First-principles data

Zr2CuSi4(001) surface (space group Cmcm), film 9.2 angstroms in thickness by HSE06 (remark: doubtful: it includes the strain energy of another functional's geometry) -> surface formation energy 1.95 J m⁻²
NbMo3(110) surface (space group Fm-3m), film 8.9 angstroms in thickness by r2SCAN+D3(BJ)-ATM -> surface formation energy 3.18 J m⁻²
TaRh(101) surface (space group P4/mmm), film 18.2 angstroms in thickness by r2SCAN -> surface formation energy 2.43 J m⁻²
CoNi2Zn(100) surface (space group I4/mmm), film 5.3 angstroms in thickness by r2SCAN -> surface formation energy 2.02 J m⁻²
CsVI3(10-10) surface (space group P6_3/mmc), film 20.7 angstroms in thickness by PBEsol (remark: not the ground state) -> surface formation energy 0.08 J m⁻²
Rh2Al3(10-10) surface (space group P-3m1), film 10.8 angstroms in thickness by LDA (remark: doubtful: it includes the strain energy of another functional's geometry) -> surface formation energy 2.25 J m⁻²
Th2Al2C3(010) surface (space group Pnnm), film 17.3 angstroms in thickness by PBEsol -> surface formation energy 2.19 J m⁻²
RbMo3Se3(0001) surface (space group P6_3/m), film 11.2 angstroms in thickness by r2SCAN+D3(BJ)-ATM -> surface formation energy 1.04 J m⁻²
BaIrPdIn2(100) surface (space group P4/nmm), film 7.0 angstroms in thickness by LDA (remark: doubtful: it includes the strain energy of another functional's geometry) -> surface formation energy 1.12 J m⁻²
Nb2MoGa2 (space group P4/mbm), (100) surface, 13.5 Å film by SevenNet-0 (machine-learned potential) -> surface formation energy 2.26 J m⁻²
Sc2PdCu2(101) surface (space group P4/mbm), film 12.3 angstroms in thickness by HSEsol (remark: doubtful: it includes the strain energy of another functional's geometry) -> surface formation energy 1.38 J m⁻²
Hf2MoZn2(100) surface (space group Cmmm), film 7.3 angstroms in thickness by BEEF-vdW (remark: doubtful: it includes the strain energy of another functional's geometry) -> surface formation energy 1.84 J m⁻²
Ti3Cu2(110) surface (space group I4/mmm), film 8.7 angstroms in thickness by r2SCAN -> surface formation energy 1.83 J m⁻²
RhAl8 (space group I4/mmm), (101) surface, 10.7 Å film by HSE06 (remark: doubtful: it includes the strain energy of another functional's geometry) -> surface formation energy 1.07 J m⁻²
osmium ditelluride (OsTe2) (space group Pnnm), (010) slab, film 16.0 angstroms in thickness by r2SCAN -> surface formation energy 1.15 J m⁻²
HfPt2O6(11-20) surface (space group P-31m), film 10.4 angstroms in thickness by r2SCAN -> surface formation energy 2.00 J m⁻²
Ta2Mn(001) surface (space group I4/mmm), film 4.8 angstroms in thickness by r2SCAN+SOC -> surface formation energy 3.20 J m⁻²
Co4Ni(010) surface (space group Immm), film 7.0 angstroms in thickness by PBEsol -> surface formation energy 2.91 J m⁻²
Cs2AgGaCl6(110) surface (space group Fm-3m), film 7.2 angstroms in thickness by r2SCAN+SOC (remark: doubtful: it includes the strain energy of another functional's geometry) -> surface formation energy 0.21 J m⁻²
HfAu5(010) surface (space group C2/m), film 7.9 angstroms in thickness by r2SCAN -> surface formation energy 1.44 J m⁻²
Sc2SbS (space group R3m), (11-20) surface, 5.6 Å film by r2SCAN -> surface formation energy 1.01 J m⁻²
Ta2Nb(100) surface (space group I4/mmm), film 6.6 angstroms in thickness by HSE06 (remark: doubtful: it includes the strain energy of another functional's geometry) -> surface formation energy 2.79 J m⁻²
PtPdCu2(110) surface (space group Fm-3m), film 6.3 angstroms in thickness by PBEsol -> surface formation energy 1.85 J m⁻²
Pt2CuAl (space group I4/mmm), (100) surface, 9.9 Å film by r2SCAN+SOC -> surface formation energy 2.08 J m⁻²